We ran r²SCAN on trigonal CaBeAsH (No. 156) (using the CaBePH cell parameters) and found that its incompressibility is 89 GPa.
When Sr4ZnCdGe4O2S12 (P-4) is calculated with HSE, the incompressibility is 45 GPa.
When orthorhombic K2PdS2 (No. 36) is calculated with GGA-PBEsol, the incompressibility is 36 GPa.
We ran GAM on tetragonal VP (No. 109) and found that its incompressibility is 204 GPa.
When monoclinic SnAu2SbBi2 (No. 8) is calculated with GGA-PBEsol, the incompressibility is 71 GPa.
When orthorhombic Ni3Mn3Ga2 (No. 47) is calculated with r²SCAN (remark: not the ground state; doubtful), the incompressibility is 142 GPa.
When tetragonal TiZnCd2 (No. 123) is calculated with GGA-PBEsol, the incompressibility is 97 GPa.
When Rb2SiH5F (I4mm) is calculated with HSE, the incompressibility is 17 GPa.
We ran HSE on tetragonal Ti3NbRu2 (No. 123) and found that its incompressibility is 196 GPa.
When tetragonal NbRuCu (No. 107) is calculated with SG4, the incompressibility is 222 GPa.
When triclinic C6H18N8O6Te2 (No. 2) is calculated with r²SCAN+D3(BJ), the incompressibility is 17 GPa.
When rhombohedral RbTmSe2 (No. 166) is calculated with SevenNet-l3i5 (machine-learned potential), the incompressibility is 35 GPa.
We ran GGA-PBEsol on tetragonal Al5As4Sb (No. 82) and found that its incompressibility is 68 GPa.
We ran PET-OMat-S (machine-learned potential) on Hf2ZrNi4Ge2Si2 (Immm) and found that its incompressibility is 159 GPa.
We ran PET-OMat-S (machine-learned potential) on tetragonal Nb4W5Mo (No. 123) and found that its incompressibility is 237 GPa.
We ran GGA-PBEsol on tetragonal Ba2AgLiTe2F2 (No. 115) and found that its incompressibility is 45 GPa.
When trigonal Li2PbF6 (No. 162) is calculated with GGA-PBEsol, the incompressibility is 59 GPa.
We ran HSE on cubic WMn4Al (No. 216) (remark: doubtful) and found that its incompressibility is 92 GPa.
When Ta6WSi (Pm-3) is calculated with HSE, the incompressibility is 217 GPa.
When CsLaSn2O6 (P4/mmm) is calculated with SevenNet-0 (machine-learned potential), the incompressibility is 138 GPa.
When cubic Nb3Se (No. 223) is calculated with PET-OMAD-S (machine-learned potential), the incompressibility is 160 GPa.
When tetragonal Fe2Co4AlIn (No. 129) is calculated with SevenNet-l3i5 (machine-learned potential), the incompressibility is 199 GPa.
When cubic He (No. 225) (at a pressure of 4 GPa) is calculated with rVV10, the incompressibility is 18 GPa.
We ran r²SCAN on tetragonal HfTa2Fe3 (No. 123) and found that its incompressibility is 186 GPa.
We ran PET-OMAD-S (machine-learned potential) on monoclinic SrY2Te4 (No. 10) and found that its incompressibility is 31 GPa.
We ran GGA-PBEsol on orthorhombic Cs2AgCl (No. 63) and found that its incompressibility is 10 GPa.
When orthorhombic Rb2MgPo2 (No. 72) is calculated with PET-MAD-S 1.6 (machine-learned potential), the incompressibility is 16 GPa.
We ran MACE-MPA-0 (machine-learned potential) on Cd2PtO4 (Cmmm) and found that its incompressibility is 102 GPa.
We ran PET-OMat-S (machine-learned potential) on hexagonal Pd6HfGe4 (No. 187) (using the Ni6HfGe4 cell parameters) and found that its incompressibility is 381 GPa.
When Tl5Br4I (C2/m) is calculated with PET-OMAD-S (machine-learned potential), the incompressibility is 20 GPa.
We ran MACE-MPA-0 (machine-learned potential) on hexagonal CoNi2InSb (No. 187) and found that its incompressibility is 128 GPa.
When orthorhombic MnFeCo2Pd4 (No. 25) is calculated with SevenNet-0 (machine-learned potential), the incompressibility is 118 GPa.